DFT results

Crystal, System, Theory, Remark, "Linear strain dependence of the formation energy under in-plane biaxial tension on (001), defect charge +2, Fermi level pinned at the valence band edge [meV/%]", "Rate of change of formation energy with axial tensile strain, stress applied along [100] only, charge +2, electron chemical potential at the valence band maximum [meV/%]"
baddeleyite-type HfO2, "pair made of a F dopant on an O site and an O vacancy, in its lowest form at each charge", r2SCAN, the pair may not be bound; the supercell may bias an open shell's anisotropy; not checked against measurements, 43, 73